compound; symmetry; system; functional; result
LuCuO₂; R3̄m; -1% biaxial strain in the (10-10) plane; MACE-MPA-0 (machine-learned potential); "ΔE vs. the undeformed cell 2.463 meV per atom; mean in-plane stress σ_∥ (positive = tensile) -2.736 GPa"
rhombohedral perovskite LaAlO₃; -; -1.5% biaxial strain in the (0001) plane; MACE-MPA-0 (machine-learned potential); "ΔE vs. the undeformed cell 6.733 meV per atom; mean in-plane stress σ_∥ (positive = tensile) -6.543 GPa"
ordered Sc₀.₅In₀.₅N; R3̄m; +1.6% biaxial strain in the (0001) plane; DFT (PBEsol); "ΔE vs. the undeformed cell 7.963 meV per atom; mean in-plane stress σ_∥ (positive = tensile) 6.631 GPa"
TaNi₅; P6̄2m; -1.5% uniaxial strain along [0001]; MACE-MPA-0 (machine-learned potential); "ΔE vs. the undeformed cell 2.366 meV per atom; uniaxial tensile stress (negative in compression) -4.284 GPa"